First-principles data

We ran r²SCAN on Cu3CaO4 (Pm-3n) (600 K) and found that its phonon frequency at which cumulative κ_lat reaches 50% of the total is 96 1/cm and its phonon frequency at which cumulative κ_lat reaches 90% of the total is 261 1/cm. We ran r2SCAN+rVV10 on Ba5Te4Se (Immm) (300 K) and found that its phonon frequency at which cumulative κ_lat reaches 50% of the total is 45 1/cm and its phonon frequency at which cumulative κ_lat reaches 90% of the total is 82 1/cm. We ran r2SCAN+U on CoTi4P6O24 (R-3) (600 K) and found that its phonon frequency at which cumulative κ_lat reaches 50% of the total is 69 1/cm and its phonon frequency at which cumulative κ_lat reaches 90% of the total is 364 1/cm. We ran r2SCAN+rVV10 on Ba2Cd2Sb3 (C2/m) (at 300 K) and found that its phonon frequency at which cumulative κ_lat reaches 50% of the total is 27 1/cm and its phonon frequency at which cumulative κ_lat reaches 90% of the total is 68 1/cm. When Ru2B3 (P63/mmc) (600 K) is calculated with r²SCAN, the phonon frequency at which cumulative κ_lat reaches 50% of the total is 163 1/cm and the phonon frequency at which cumulative κ_lat reaches 90% of the total is 240 1/cm. We ran r2SCAN+U on Mn3AgO8 (C2/m) (300 K) and found that its phonon frequency at which cumulative κ_lat reaches 50% of the total is 60 1/cm and its phonon frequency at which cumulative κ_lat reaches 90% of the total is 204 1/cm. When Bi3Ca8Sb3 (C2) (600 K) is calculated with r2SCAN+rVV10, the phonon frequency at which cumulative κ_lat reaches 50% of the total is 30 1/cm and the phonon frequency at which cumulative κ_lat reaches 90% of the total is 71 1/cm. We ran r²SCAN on Cd2SiO4 (Fddd) (at 600 K) and found that its phonon frequency at which cumulative κ_lat reaches 50% of the total is 52 1/cm and its phonon frequency at which cumulative κ_lat reaches 90% of the total is 291 1/cm. We ran r2SCAN+U on Mn2Lu2O7 (Fd-3m) (600 K) and found that its phonon frequency at which cumulative κ_lat reaches 50% of the total is 63 1/cm and its phonon frequency at which cumulative κ_lat reaches 90% of the total is 360 1/cm. When Al7YN8 (Cm) (300 K) is calculated with r²SCAN, the phonon frequency at which cumulative κ_lat reaches 50% of the total is 105 1/cm and the phonon frequency at which cumulative κ_lat reaches 90% of the total is 366 1/cm. We ran r²SCAN on BaCuTe2O6 (C2/c) (600 K) and found that its phonon frequency at which cumulative κ_lat reaches 50% of the total is 40 1/cm and its phonon frequency at which cumulative κ_lat reaches 90% of the total is 221 1/cm. When Zn2MgF6 (P-31m) (300 K) is calculated with r²SCAN, the phonon frequency at which cumulative κ_lat reaches 50% of the total is 72 1/cm and the phonon frequency at which cumulative κ_lat reaches 90% of the total is 236 1/cm.